Calculated properties

At the r2SCAN+rVV10 level, YNi$_2$B$_2$C (I4/mmm) shows an enthalpy of formation of -0.59 eV atom⁻¹.
According to AM05, Sc2HfZrN4 (P4/mmm) (1 + 1 superlattice) (remark: doubtful: it includes the strain energy of another functional's geometry) has an enthalpy of formation of -1.97 eV atom⁻¹.
At the PET-OMAD-S (machine-learned potential) level, Nb2Mo2C3 (R-3m) (2 + 2 superlattice) shows an enthalpy of formation of -0.23 eV atom⁻¹.
At the r²SCAN level, LaNiSiN (P4/nmm) shows an enthalpy of formation of -1.20 eV atom⁻¹.
At the r2SCAN+SOC level, Ir$_2$Sn$_2$SeS (Pc) (2 + 2 superlattice) shows an enthalpy of formation of -0.47 eV atom⁻¹.
According to GGA-PBEsol, ordered CuAl0.5In0.5Br4 (C2, no. 5) (m/n superlattice, m = 2, n = 2) has an enthalpy of formation of -0.86 eV atom⁻¹.
According to GGA-PBEsol, CuRu$_4$ (C2/m) has an enthalpy of formation of 0.20 eV atom⁻¹.
According to PET-OMat-S (machine-learned potential), MoAl$_5$ (P6$_3$22) has an enthalpy of formation of -0.24 eV atom⁻¹.
According to LDA, Ti$_2$WAl$_2$Ga (C2/m) (remark: doubtful: it includes the strain energy of another functional's geometry) has an enthalpy of formation of -0.23 eV atom⁻¹.
According to optB88-vdW, SrSbO$_2$Cl (P2$_1$/m) (remark: doubtful: it includes the strain energy of another functional's geometry) has an enthalpy of formation of -2.29 eV atom⁻¹.
At the WC level, Pt2Si (I4/mmm) shows an enthalpy of formation of -0.68 eV atom⁻¹. In experiments on Pt2Si (I4/mmm), the formation enthalpy is -213 kJ/mol (298 K).
According to MACE-MPA-0 (machine-learned potential), TiTaRuCo$_3$ (R3m) has an enthalpy of formation of -0.25 eV atom⁻¹.
According to HSE, LaYTa$_2$O$_8$ (P2/c) (2 + 2 superlattice) has an enthalpy of formation of -3.42 eV atom⁻¹.
According to rev-vdW-DF2, ZrMnCoSn (F-43m) (remark: doubtful: it includes the strain energy of another functional's geometry) has an enthalpy of formation of -0.25 eV atom⁻¹.
At the RPA@r2SCAN level, cubic perovskite SrSiO$_3$ shows an enthalpy of formation of -3.06 eV atom⁻¹. Experimentally, SrSiO3 (C2/c) has a formation enthalpy of -1633.9 kJ/mol (298 K).
According to r²SCAN, A15 V$_3$Pd has an enthalpy of formation of -0.14 eV atom⁻¹.